Simulation summary

monoclinic (P21/c) ZrO2 with Y on 3.12% of the cation sites and Ta on 3.12% of the cation sites (stress-free, one quasi-random Zr30YTaO64 cell) was studied in r2SCAN meta-GGA, where its mean static relative permittivity at constant strain equals 20.3, its lowest principal clamped static permittivity ε^S equals 16.6, its middle principal static relative permittivity at fixed strain equals 21.2 and its largest principal static dielectric constant at fixed strain equals 23.0.

Within DFT-LDA, HfO2 (polar orthorhombic Pca2₁) doped with Er on 6.25% of the cation sublattice and charge-balanced by vacancies on 1.56% of O sites ((111) thin film under -2% biaxial strain, one quasirandom Hf30Er2O63 supercell) (remark: not checked against measurements) is found to have a mean static relative permittivity at constant strain of 20.3, an out-of-plane static relative permittivity of the film, strain-clamped of 21.1, a mean electronic dielectric constant of 5.11, a static dielectric tensor component ε11 at fixed strain, with 1 along the long axis a of 18.0, a clamped static relative permittivity along b of 21.7 and an εc at fixed strain (static, polar axis) of 21.2.

Within r²SCAN+rVV10 with PBEsol's Born charges and ε∞, rutile TiO2 with 4 F for O and 1 Ti vacancy in 16 formula units (lowest arrangement found, stress-free, space group P1, the ideal rutile cell's axes a ≤ b, single domain at 0 K and fixed strain) (remark: this method missed its lab check; the cell is polar, so this may be a frozen ferroelectric's response; undoped rutile TiO2 comes out much too soft) is found to have a mean static relative permittivity of 183, an εs along a of 153, a static dielectric tensor component εbb of 156 and a static dielectric constant along c of 239.

Within r2SCAN meta-GGA, vacancy-compensated Lu-doped ZrO2 (monoclinic, P21/c) with 18.8% Lu on cation sites and 4.69% vacancies on O sites (fully relaxed, single Zr26Lu6O61 SQS) (remark: the monoclinic phase is strongly distorted) is found to have a mean static relative permittivity at constant strain of 19.7, a lowest principal clamped static permittivity ε^S of 17.5, a middle principal static relative permittivity at fixed strain of 20.3 and a largest principal static dielectric constant at fixed strain of 21.4.

Hf0.5Zr0.5O2 with the monoclinic P21/c structure and dual cation substitution by Gd (6.25%) and Ta (6.25%) (fully relaxed, single Hf14Zr14Gd2Ta2O64 SQS) was studied in r2SCAN meta-GGA, where its mean static relative permittivity at constant strain equals 19.6, its lowest principal clamped static permittivity ε^S equals 16.0, its middle principal static relative permittivity at fixed strain equals 20.5 and its largest principal static dielectric constant at fixed strain equals 22.3.

perovskite-type SrHfO3 with 1 Ca on the Hf sublattice and 1 vacancy on the O sublattice per 8 formula units (most favorable arrangement found, cell and ions relaxed, space group P1, pseudo-cubic axes with a ≤ b ≤ c, monodomain fixed-strain response at 0 K) was studied in DFT-LDA (remark: the same calculation in r2SCAN+rVV10 missed its lab check; the cell is polar, so this may be a frozen ferroelectric's response), where its mean static relative permittivity equals 30.1, its εs along a equals 33.7, its static dielectric tensor component εbb equals 30.8 and its static dielectric constant along c equals 25.9.

Within DFT (PBEsol), Pca21-phase ZrO2 with tin on 3.12% of its cation sites and charge-uncompensated vacancies on 3.12% of its O sites (fully relaxed, single Zr31SnO62 SQS) (remark: not checked against measurements) is found to have a mean static relative permittivity at constant strain of 28.3, a mean electronic dielectric constant of 5.97, a static dielectric tensor component ε11 at fixed strain, with 1 along the long axis a of 24.7, a clamped static relative permittivity along b of 30.4 and an εc at fixed strain (static, polar axis) of 29.9.

Sc/V co-doped tetragonal ZrO2 (P42/nmc) with 9.38% Sc and 9.38% V on the cation sites (fully relaxed, single Zr26Sc3V3O64 SQS) was studied in r²SCAN+rVV10 (remark: this method missed its lab check; the cell is held, and may deform if free), where its mean static relative permittivity at constant strain equals 41.2, its lowest principal clamped static permittivity ε^S equals 21.1, its middle principal static relative permittivity at fixed strain equals 47.2 and its largest principal static dielectric constant at fixed strain equals 55.2.

polar orthorhombic (Pca21) ZrO2 with C on 6.25% of the cation sites (stress-free, one quasi-random Zr30C2O64 cell) was studied in DFT (PBEsol), where its mean static relative permittivity at constant strain equals 24.8, its static dielectric tensor component ε11 at fixed strain, with 1 along the long axis a equals 21.7, its clamped static relative permittivity along b equals 25.5 and its εc at fixed strain (static, polar axis) equals 27.2.

polar orthorhombic (space group No. 29) HfO2 with Ce on 12.5% of cation sites, the dopants arranged to fill adjacent cation planes normal to c in turn (supercell of Hf28Ce4O64, σij = 0 for all components) was studied in DFT-LDA, where its mean static relative permittivity at constant strain equals 24.1, its static dielectric tensor component ε11 at fixed strain, with 1 along the long axis a equals 21.5, its clamped static relative permittivity along b equals 25.5 and its εc at fixed strain (static, polar axis) equals 25.4.

Ce-alloyed polar Pca2₁ ZrO2 with Ce on 6.25% of cation sites ((111) thin film under +2% biaxial strain, one quasirandom Zr30Ce2O64 supercell) was studied in r2SCAN meta-GGA (remark: not checked against measurements), where its mean static relative permittivity at constant strain equals 30.5, its out-of-plane static relative permittivity of the film, strain-clamped equals 29.6, its mean electronic dielectric constant equals 5.15, its static dielectric tensor component ε11 at fixed strain, with 1 along the long axis a equals 23.7, its clamped static relative permittivity along b equals 33.0 and its εc at fixed strain (static, polar axis) equals 34.9.

Within r2SCAN meta-GGA, vacancy-compensated Yb-doped Hf0.5Zr0.5O2 (monoclinic, P21/c) with 12.5% Yb on cation sites and 3.12% vacancies on O sites (fully relaxed, single Hf14Zr14Yb4O62 SQS) is found to have a mean static relative permittivity at constant strain of 17.9, a lowest principal clamped static permittivity ε^S of 15.3, a middle principal static relative permittivity at fixed strain of 18.4 and a largest principal static dielectric constant at fixed strain of 20.0.

monoclinic (P21/c) ZrO2 (clamped to the polar phase's (101) plane at +3% biaxial strain, in its own lowest orientation) was studied in r2SCAN meta-GGA (remark: not checked against measurements), where its mean static relative permittivity at constant strain equals 20.5, its static permittivity normal to the film (at fixed strain, with its long axis at about 45° to the film's normal, its twofold axis in the film's plane and the normal within its obtuse angle) equals 21.7, its mean electronic dielectric constant equals 4.98, its lowest principal clamped static permittivity ε^S equals 17.1, its middle principal static relative permittivity at fixed strain equals 21.2 and its largest principal static dielectric constant at fixed strain equals 23.2.

monoclinic (P21/c) ZrO2 with Ce on 12.5% of the cation sites, with the dopants filling adjacent cation planes in turn, normal to the polar phase's c axis (stress-free, Zr28Ce4O64 cell) was studied in DFT (PBEsol), where its mean static relative permittivity at constant strain equals 22.3, its lowest principal clamped static permittivity ε^S equals 18.8, its middle principal static relative permittivity at fixed strain equals 23.1 and its largest principal static dielectric constant at fixed strain equals 25.1.

Within DFT (PBEsol), Ti-site-substituted SrTiO3 in the perovskite structure (1 Zr per 4 f.u.) (single-domain (001) thin film, -3% in-plane biaxial strain, P4 structure, pseudocubic notation with a ≤ b, 0 K, strain held fixed) (remark: the same calculation in r2SCAN+rVV10 missed its lab check; for one orientation of the dopants; the cell is polar, so this may be a frozen ferroelectric's response; omits the quantum motion that keeps real SrTiO3 non-polar) is found to have a mean static relative permittivity of 66.9, a static dielectric constant perpendicular to the film of 43.2, an εs along a of 78.8, a static dielectric tensor component εbb of 78.8 and a static dielectric constant along c of 43.2.

Hf0.5Zr0.5O2 (polar orthorhombic Pca2₁) doped with Sr on 3.12% of the cation sublattice and charge-balanced by vacancies on 1.56% of O sites ((111) thin film under +2% biaxial strain, one quasirandom Zr16Hf15SrO63 supercell) was studied in r²SCAN+rVV10 (remark: not checked against measurements), where its mean static relative permittivity at constant strain equals 25.6, its out-of-plane static relative permittivity of the film, strain-clamped equals 24.4, its mean electronic dielectric constant equals 4.83, its static dielectric tensor component ε11 at fixed strain, with 1 along the long axis a equals 21.7, its clamped static relative permittivity along b equals 27.1 and its εc at fixed strain (static, polar axis) equals 28.2.

Within DFT-LDA, tetragonal (P42/nmc) ZrO2 doped with 18.8 at.% Ti (cation basis) (fully relaxed, single Zr26Ti6O64 SQS) (remark: the same calculation in r2SCAN+rVV10 missed its lab check) is found to have a mean static relative permittivity at constant strain of 44.7, a lowest principal clamped static permittivity ε^S of 21.7, a middle principal static relative permittivity at fixed strain of 50.1 and a largest principal static dielectric constant at fixed strain of 62.4.

monoclinic (P21/c) Hf0.5Zr0.5O2 with Al on 12.5% of the cation sites and compensating vacancies on 3.12% of the O sites (clamped to the polar phase's (111) plane at +2% biaxial strain, in its own lowest orientation, one quasi-random Hf14Zr14Al4O62 cell) was studied in r²SCAN+rVV10 (remark: not checked against measurements; linear only in small fields), where its mean static relative permittivity at constant strain equals 22.3, its static permittivity normal to the film at fixed strain, with its long axis at about 55° to the film's normal, its twofold axis at about 55° to the film's normal and the normal within its obtuse angle equals 23.2, its lowest principal clamped static permittivity ε^S equals 16.2, its middle principal static relative permittivity at fixed strain equals 20.0 and its largest principal static dielectric constant at fixed strain equals 30.8.

monoclinic (P21/c) Hf0.5Zr0.5O2 with Si on 18.8% of the cation sites (stress-free, one quasi-random Hf13Zr13Si6O64 cell) was studied in r²SCAN+rVV10 (remark: the monoclinic phase is strongly distorted), where its mean static relative permittivity at constant strain equals 18.6, its lowest principal clamped static permittivity ε^S equals 16.2, its middle principal static relative permittivity at fixed strain equals 18.8 and its largest principal static dielectric constant at fixed strain equals 20.7.

polar orthorhombic (Pca21) HfO2 with Ba on 6.25% of the cation sites and Mo on 6.25% of the cation sites (stress-free, one quasi-random Hf28Ba2Mo2O64 cell) was studied in DFT (PBEsol), where its mean static relative permittivity at constant strain equals 29.2, its static dielectric tensor component ε11 at fixed strain, with 1 along the long axis a equals 23.7, its clamped static relative permittivity along b equals 33.3 and its εc at fixed strain (static, polar axis) equals 30.5.

Within r²SCAN+rVV10, vacancy-compensated Gd-doped Hf0.5Zr0.5O2 (monoclinic, P21/c) with 18.8% Gd on cation sites and 4.69% vacancies on O sites (fully relaxed, single Hf13Zr13Gd6O61 SQS) is found to have a mean static relative permittivity at constant strain of 18.0, a lowest principal clamped static permittivity ε^S of 15.8, a middle principal static relative permittivity at fixed strain of 18.6 and a largest principal static dielectric constant at fixed strain of 19.5.

Within DFT (PBEsol), tetragonal (P42/nmc) ZrO2 doped with La on 6.25% of the cation sites, with compensating vacancies on 1.56% and uncompensated vacancies on 1.56% of the O sites (fully relaxed, single Zr30La2O62 SQS) (remark: the same calculation in r2SCAN+rVV10 missed its lab check) is found to have a mean static relative permittivity at constant strain of 52.8, a lowest principal clamped static permittivity ε^S of 22.7, a middle principal static relative permittivity at fixed strain of 58.5 and a largest principal static dielectric constant at fixed strain of 77.2.

P21/c ZrO2 with 6.25% of the cations replaced by Ge (epitaxially strained to the (111) plane of the polar phase at 0% biaxial strain, in its own lowest-energy orientation, single Zr30Ge2O64 SQS) was studied in DFT (PBEsol) (remark: not checked against measurements; the monoclinic phase is strongly distorted), where its mean static relative permittivity at constant strain equals 27.9, its low-frequency clamped dielectric constant normal to the film, long axis at about 55° and twofold axis at about 55° to the normal, normal within its acute angle equals 24.7, its mean electronic dielectric constant equals 5.28, its lowest principal clamped static permittivity ε^S equals 18.6, its middle principal static relative permittivity at fixed strain equals 26.4 and its largest principal static dielectric constant at fixed strain equals 38.7.

Within DFT-LDA, tetragonal (P42/nmc) Hf0.25Zr0.75O2 with uncompensated vacancies on 1.56% of the O sites (stress-free, one quasi-random Zr24Hf8O63 cell) (remark: the same calculation in r2SCAN+rVV10 missed its lab check) is found to have a mean static relative permittivity at constant strain of 44.2, a lowest principal clamped static permittivity ε^S of 19.8, a middle principal static relative permittivity at fixed strain of 54.4 and a largest principal static dielectric constant at fixed strain of 58.6.

Within DFT-LDA, tetragonal (P42/nmc) Hf0.5Zr0.5O2 co-doped with La on 6.25% and Ce on 3.12% of the cation sites, with compensating vacancies on 1.56% of the O sites (fully relaxed, single Zr15Hf14La2CeO63 SQS) (remark: the same calculation in r2SCAN+rVV10 missed its lab check) is found to have a mean static relative permittivity at constant strain of 36.9, a lowest principal clamped static permittivity ε^S of 25.4, a middle principal static relative permittivity at fixed strain of 37.9 and a largest principal static dielectric constant at fixed strain of 47.4.

rutile TiO2 with 1 Be_Ti and 2 H_i per 16-f.u. cell (energetically most favorable arrangement found, no external stress, P1 space group, axes of the rutile parent cell with a ≤ b, single-domain fixed-cell response at 0 K) was studied in DFT (PBEsol) (remark: the same calculation in r2SCAN+rVV10 missed its lab check; the rutile cell is partly reconstructed; the rutile cell can't hold a distortion that may lower it; the cell is polar, so this may be a frozen ferroelectric's response; undoped rutile TiO2 comes out much too soft), where its mean static relative permittivity equals 174, its εs along a equals 104, its static dielectric tensor component εbb equals 114 and its static dielectric constant along c equals 303.

Within r²SCAN+rVV10, HfO2 (polar orthorhombic, No. 29) doped with Y and Ta on 6.25% and 6.25% of the cation sites respectively ((001) thin film under +2% biaxial strain, one quasirandom Hf28Y2Ta2O64 supercell) (remark: not checked against measurements) is found to have a mean static relative permittivity at constant strain of 24.2, an out-of-plane static relative permittivity of the film, strain-clamped of 24.3, a mean electronic dielectric constant of 4.74, a static dielectric tensor component ε11 at fixed strain, with 1 along the long axis a of 20.5, a clamped static relative permittivity along b of 27.9 and an εc at fixed strain (static, polar axis) of 24.3.

polar orthorhombic (Pca21) HfO2 with Dy on 12.5% of the cation sites and compensating vacancies on 3.12% of the O sites (stress-free, one quasi-random Hf28Dy4O62 cell) was studied in r2SCAN meta-GGA, where its mean static relative permittivity at constant strain equals 22.3, its static dielectric tensor component ε11 at fixed strain, with 1 along the long axis a equals 19.4, its clamped static relative permittivity along b equals 22.9 and its εc at fixed strain (static, polar axis) equals 24.5.

B1 MgO with 1 substitutional Be on the Mg sublattice per 16-formula-unit supercell ((111) film clamped to the lattice of NbN, space group Cm, pseudocubic axes a ≤ b ≤ c, single domain at 0 K and fixed strain) was studied in DFT-LDA (remark: the same calculation in r2SCAN+rVV10 missed its lab check; r2SCAN+rVV10 misses the rise in permittivity seen in real (Be,Mg)O films), where its mean static relative permittivity equals 12.3, its static dielectric constant perpendicular to the film equals 12.0, its εs along a equals 11.8, its static dielectric tensor component εbb equals 12.5 and its static dielectric constant along c equals 12.5.

Within r2SCAN meta-GGA, tetragonal (P42/nmc) HfO2:Mg with Mg at a cation-site fraction of 3.12% and compensating V_O at an O-site fraction of 1.56% (epitaxially strained to the (001) plane of the polar phase at -3% biaxial strain, in its own lowest-energy orientation, single Hf31MgO63 SQS) (remark: the same calculation in r2SCAN+rVV10 missed its lab check; the tetragonal cell is distorted, and is tetragonal only on average) is found to have a mean static relative permittivity at constant strain of 29.4, a static ε33^S/ε0 (axis 3 along both the film normal and the fourfold axis) of 18.1, a lowest principal clamped static permittivity ε^S of 18.1, a middle principal static relative permittivity at fixed strain of 28.7 and a largest principal static dielectric constant at fixed strain of 41.3.

ZrO2 with the monoclinic P21/c structure and dual cation substitution by Al (12.5%) and Mo (6.25%) (fully relaxed, single Zr26Al4Mo2O64 SQS) was studied in r²SCAN+rVV10 (remark: the monoclinic phase is strongly distorted), where its mean static relative permittivity at constant strain equals 21.6, its lowest principal clamped static permittivity ε^S equals 16.2, its middle principal static relative permittivity at fixed strain equals 21.9 and its largest principal static dielectric constant at fixed strain equals 26.6.

Within DFT-LDA, anatase-type TiO2 with Ti-site co-doping by 1 Sc and 1 P per 8 formula units (lowest-energy configuration found, relaxed at zero stress, space group Cm, ideal anatase axes a ≤ b, single domain, clamped, 0 K) (remark: the same calculation in r2SCAN+rVV10 missed its lab check) is found to have a mean static relative permittivity of 26.2, an εs along a of 31.5, a static dielectric tensor component εbb of 28.4 and a static dielectric constant along c of 18.8.